Computed values

## MnPd2Pt2Ni3 (space group I4mm), 1/1 superlattice
PBEsol results
volume: 13.0 Å³ per atom